DFT results

*MoO2I2 → *MoOI2 + *O over Mo(321)
functional: harmonic transition-state theory on optB88-vdW//rev-vdW-DF2
remark: the same calculation in rev-vdW-DF2 missed its lab check on barriers; a bond is so stretched that an adsorbate may be little more than its pieces; it probably has a faster way to split; further bonds break past the saddle
common logarithm of the rate constant of the back reaction in s⁻¹ per site, at 300 °C and unit coverages: 5.1

RuOF4* + AlH2* → RuOF3* + AlH2F* on Ru(0001)
functional: harmonic transition-state theory on optB88-vdW//rev-vdW-DF2
remark: the same calculation in rev-vdW-DF2 missed its lab check on barriers; further bonds break past the saddle
common logarithm of the rate constant of the back reaction in s⁻¹ per site, at 300 °C and unit coverages: -7.1

the reaction Ti(CH3)Cl3* + SiH3* → Ti(CH3)Cl2* + SiH3Cl* on Si-terminated C54-TiSi2(111)
functional: harmonic transition-state theory on RPBE//rev-vdW-DF2
remark: a pose that displaces a surface atom is lower; a pose with a barely broken bond is lower
common logarithm of the rate constant of the back reaction in s⁻¹ per site, at 300 °C and unit coverages: 4.8

reaction MoCl* + H* → Mo* + HCl* on Mo/Si-terminated tetragonal MoSi2(110)
functional: harmonic transition-state theory on optB88-vdW//rev-vdW-DF2
remark: the same calculation in rev-vdW-DF2 missed its lab check on barriers
common logarithm of the rate constant of the back reaction in s⁻¹ per site, at 300 °C and unit coverages: 10.8

the reaction Mo(N(CH3)2)2(NH3)* → Mo(N(CH3)2)2* + NH3* on Mo/N-terminated β-Mo2N(001)
functional: harmonic transition-state theory on rev-vdW-DF2
remark: this method missed its lab check on barriers; the program warned about an electronic state
common logarithm of the rate constant of the back reaction in s⁻¹ per site, at 300 °C and unit coverages: 4.4